Simulation summary

[rev-vdW-DF2] reaction Rh(acac)(cod)* → Rh(cod)* + acac* on Rh(111) precovered with 4.5 C2H5 per nm², 1.57 nm² cell, acac: acetylacetonate, cod: 1,5-cyclooctadiene (remark: the barrier may be too high, as the path starts above the reactants' lowest state): Rh-O distance in the transition state (breaking bond) = 2.29 Å, magnitude of the transition state's imaginary frequency (rigid slab) = 51 cm-1, net Bader charge on the adsorbate in the transition state = -0.36 e, zero-point correction to the forward barrier = -0.03 eV